Simulation summary

[r2SCAN] 4H-SiC in P63mc, Cl on C's site next to Ga on Si's site, 4H polytype, charge -2, on the C site with 4 Si at 1.88 to 1.90 Å and the Si site with 4 C at 1.88 to 1.89 Å (remark: such values missed their lab check; the frozen core may make Si's shifts 10 to 20% too large): initial-state chemical shift of the silicon 2p binding energy for one atom 2.7 Å from the centre of the defect, referenced to the perfect lattice = 0.31 eV, initial-state Si 2p BE shift vs. pristine bulk (one atom at 3.1 Å from the defect center, lower-valued of 2 distinct environments there) = -1.29 eV, Si 2p BE(defective) − BE(pristine), initial state only, single atom, higher-valued of 2 kinds of site at 3.1 Å from the defect centre = -1.16 eV, initial-state chemical shift of the silicon 2p binding energy for one atom 3.2 Å from the centre of the defect, referenced to the perfect lattice = -0.71 eV, initial-state E_B(defective) − E_B(pristine) for Si 2p, averaged over 3 atoms 3.8 Å from the defect center = -0.52 eV